Simulation summary

We ran SevenNet-0 (machine-learned potential) on La2AlInO6 (R-3) and found that its bulk elastic modulus is 148 GPa.

We ran PET-OMat-S (machine-learned potential) on RuCoCuAl (P4mm) and found that its bulk elastic modulus is 174 GPa.

When Li2InBiBr6 (R-3) is calculated with DFT-PBEsol, the bulk elastic modulus is 15 GPa.

We ran PET-OMat-S (machine-learned potential) on Be2Hg2Se3Te (Cm) and found that its bulk elastic modulus is 48 GPa.

When Al2SeS (Cm) is calculated with rev-vdW-DF2, the bulk elastic modulus is 23 GPa.

We ran rVV10 on HfSnPt2S8 (P2/m) and found that its bulk elastic modulus is 47 GPa.

We ran rev-vdW-DF2 on Ag2HfCl6 (R-3) and found that its bulk elastic modulus is 23 GPa.

We ran SevenNet-0 (machine-learned potential) on La2MnCo3P4 (P-4m2) (in the unit cell of La2MnIr3P4) and found that its bulk elastic modulus is 45 GPa.

We ran MACE-MPA-0 (machine-learned potential) on CoRu2Ni3Si6 (P4mm) and found that its bulk elastic modulus is 173 GPa.

When Ta2Ni2AlIn (P-4m2) (in the unit cell of Ta2Pt2AlIn) is calculated with DFT (r2SCAN), the bulk elastic modulus is 83 GPa.

When ZrNiPdSi2 (I-4m2) is calculated with DFT (r2SCAN), the bulk elastic modulus is 177 GPa.

We ran PET-OMat-S (machine-learned potential) on Y2GaAl (P4/mmm) and found that its bulk elastic modulus is 65 GPa.

We ran DFT (r2SCAN) on Sc2Hf3Fe (P6_3/mmc) and found that its bulk elastic modulus is 91 GPa.

We ran MACE-MPA-0 (machine-learned potential) on Mg2ZnCdO4 (C2/m) and found that its bulk elastic modulus is 142 GPa.

When Y6Co4AgAu (I4/mmm) is calculated with DFT (r2SCAN) (remark: doubtful), the bulk elastic modulus is 77 GPa.

We ran MACE-MPA-0 (machine-learned potential) on LiNiGa6 (P4/mmm) and found that its bulk elastic modulus is 56 GPa.